First-principles data

A (100)-oriented surface of orthorhombic intermetallic RuFe2 (Fmmm, no. 69) (t_film = 4.3 Å) was studied in DFT-PBEsol, where its magnetization M equals 1.86 μ_B/atom. A thin (001)-oriented layer of iron molybdenum silicide (FeMoSi2) (slab thickness of about 9 Å, indexed in the ordered cell, Mo atoms nearest the surface replaced with Ta) was studied in DFT-PBEsol, where its magnetization M equals 0.14 μ_B/atom. A (001)-oriented surface of rock-salt CrTe (t_film = 8.6 Å) was studied in BLYP, where its magnetization M equals 2.00 μ_B/atom. Within DFT-PBEsol, a (11-20)-oriented surface of trigonal Mn2SSe (P3m1, no. 156) (t_film = 6.0 Å) (remark: not the ground state) is found to have a magnetization M of 2.17 μ_B/atom. Within DFT (LDA), a (11-20)-oriented surface of NiAs-type CrSb (P6_3/mmc, no. 194) (t_film = 8.0 Å) is found to have a magnetization M of 1.51 μ_B/atom. Within DFT-PBE, an isolated sheet of orthorhombic AlCrO2Cl2 (Pmm2, no. 25) (number of layers: 2) is found to have a magnetization M of 0.50 μ_B/atom. Within PBE+D3(BJ), an isolated sheet of 2H-VS2 (1 monolayer) is found to have a magnetization M of 0.32 μ_B/atom. A (11-20)-oriented surface of L11 CuNi (t_film = 3.7 Å) was studied in DFT-r2SCAN, where its magnetization M equals 0.38 μ_B/atom. Within DFT-PBE, the (110) surface of inverse Heusler Mn2CoSi (F-43m) (6.0 Å film) (remark: doubtful) is found to have a magnetization M of 1.14 μ_B/atom. Within DFT (LDA), a (001)-oriented surface of monoclinic intermetallic Ti3CuAl2 (P2/m, no. 10) (t_film = 6.8 Å) is found to have a magnetization M of 0.00 μ_B/atom. A thin (0001)-oriented layer of Fe (ca. 10 Å thick, outermost iron exchanged for nickel) was studied in DFT-PBEsol (remark: doubtful), where its magnetization M equals 0.47 μ_B/atom. monoclinic nickel niobium oxide (NiNbO4) (P2/c, no. 13) was studied in optB88-vdW, where its magnetization M equals 0.17 μ_B/atom.